Calculated properties

A (0001)-cut slab of In3 Rh2 (around 11 Å in thickness) was studied in WC, where its work function equals 4.4 eV. Al-site Ni (Ni_Al) in L21 TaCo2Al (1/8 substitution) was studied in MACE-MPA-0 (machine-learned potential), where its substitution energy equals 1.1 eV.